Compound	Symmetry	Case	Theory	Remark	Substitution energy [eV]
Ba2 La1 O6 Rh1	Fm3̄m, cubic	N-on-O substitution (N_O), 1-in-18 replacement	PBEsol	doubtful	3.91
Hf5Si3	P63/mcm	Al substituting for Hf (8-fold site), 1 in 20	SOGGA	doubtful: it includes the strain energy of another functional's geometry	1.17
B1 Pd2	Pnnm, orthorhombic	Al-on-B substitution (Al_B), 1-in-8 replacement	vdW-DF2	doubtful: this method may have relaxed the cell to another structure than the given one	-0.74
Bi2 O5 Sr2	P2₁/c, monoclinic	Zn-on-Bi substitution (Zn_Bi), 1-in-8 replacement	r²SCAN	-	1.38
Al4 Co1 Ni2 Ru1	P4/mmm, tetragonal	Ir-on-Ru substitution (Ir_Ru), 1-in-4 replacement	LDA	doubtful: it includes the strain energy of another functional's geometry	-0.39
S1 Sc2 Si1	Cmcm, orthorhombic	As-on-Si substitution (As_Si), 1-in-8 replacement	MS-B86bl	doubtful: it includes the strain energy of another functional's geometry	-0.39
Tl2MoO4	C2	V substituting for Mo, 1 in 4	r2SCAN+rVV10	-	0.29
Cd2SnO4	Pbam	H substituting for O (4-fold site), 1 in 16	HSE06	-	4.25
Bi1 Se2	P1̄, triclinic	Sn-on-Bi substitution (Sn_Bi), 1-in-12 replacement	PET-OMAD-S+D3(BJ) (machine-learned potential)	-	0.08
At3 In1	C2/m, monoclinic	Mg-on-In substitution (Mg_In), 1-in-8 replacement	PET-MAD-S 1.6 (machine-learned potential)	doubtful: it includes the strain energy of another functional's geometry	-1.12
high-pressure clinoenstatite (MgSiO₃)	C2/c, monoclinic	C-on-O substitution (C_O) (4-fold site), 1-in-24 replacement	MACE-MPA-0 (machine-learned potential)	-	8.54
Cu2 Ge1 Se4 Sr1	Ama2, orthorhombic	Bi-on-Ge substitution (Bi_Ge), 1-in-4 replacement	optB88-vdW	doubtful: it includes the strain energy of another functional's geometry	0.86
B2 NiAl	Pm-3m	Mg substituting for Ni, 1 in 16	PBEsol	-	2.15
Al1 Ga1 Pd1 Ru1	Pmmm, orthorhombic	Hg-on-Ga substitution (Hg_Ga), 1-in-8 replacement	rev-vdW-DF2	doubtful: it includes the strain energy of another functional's geometry	1.70
Pt1 Ti3	Pm3̄n, cubic	vanadium-on-Ti substitution, 1-in-24 replacement	PBEsol	-	0.19
Hg3 Se4 Sn1	I4̄2m, tetragonal	Al-on-Sn substitution (Al_Sn), 1-in-4 replacement	PET-MAD-S 1.6 (machine-learned potential)	-	-1.63
Bi2 I1 O4 Yb1	P4/mmm, tetragonal	N-on-O substitution (N_O), 1-in-16 replacement	MACE-MPA-0 (machine-learned potential)	-	4.61
Hg2 Se7 Zn5	Imm2, orthorhombic	Cu-on-Hg substitution (Cu_Hg), 1-in-4 replacement	HSE06	doubtful: it includes the strain energy of another functional's geometry	0.82
O6 Ra2 Sb1 Sc1	Fm3̄m, cubic	Ti-on-Sc substitution (Ti_Sc), 1-in-4 replacement	LDA	-	2.42
cinnabar-type HgSe	-	Bi-on-Hg substitution (Bi_Hg), 1-in-12 replacement	PBEsol	-	0.33
rhombohedral LaAlO3	R-3c	Br substituting for O, 1 in 24	LDA	doubtful: it includes the strain energy of another functional's geometry	8.84
As2 Cs3 Li3	R3̄m, rhombohedral	Te-on-As substitution (Te_As), 1-in-8 replacement	HSE06	doubtful: it includes the strain energy of another functional's geometry	-0.17
PtPdTe3S	-	Ni substituting for Pt in a sheet, 1 in 4	vdW-DF-cx	doubtful: it includes the strain energy of another functional's geometry	0.37
Sr2Pt3ZnGe4	C222	In substituting for Ge (site 3 of 3), 1 in 12	BEEF-vdW	doubtful: it includes the strain energy of another functional's geometry	0.18
S8 Sc6 Zr1	Fm3̄m, cubic	Se-on-S substitution (Se_S) (6-fold site), 1-in-32 replacement	BLYP	doubtful: it includes the strain energy of another functional's geometry	0.65
Fe1 Ge8 Y4	Pmm2, orthorhombic	Si-on-Ge substitution (Si_Ge) (site 1 of 8), 1-in-16 replacement	r²SCAN	-	0.32
Co1 Fe1 P4	P2/m, monoclinic	Sb-on-P substitution (Sb_P) (next to 2 Co, 1 Fe and 1 P), 1-in-16 replacement	r²SCAN	-	1.35
Cu4 In1 Tb1	F4̄3m, cubic	Pd-on-Cu substitution (Pd_Cu), 1-in-16 replacement	PBEsol	-	-0.74
Al2 As4 Sr3	C2/c, monoclinic	Ni-on-Al substitution (Ni_Al), 1-in-8 replacement	PET-OMat-S (machine-learned potential)	-	1.89
Sn2 Ta5 V1	P4̄m2, tetragonal	Mo-on-vanadium substitution (Mo_V), 1-in-4 replacement	r²SCAN	-	-0.25
Cu2Sb-type MnAlGe	P4/nmm, tetragonal	Au-on-Ge substitution (Au_Ge), 1-in-8 replacement	PBEsol	-	0.09
La2 O6 Sc1 Y1	R3, rhombohedral	Ba-on-La substitution (Ba_La) (site 2 of 2), 1-in-6 replacement	optPBE-vdW	doubtful: it includes the strain energy of another functional's geometry	3.96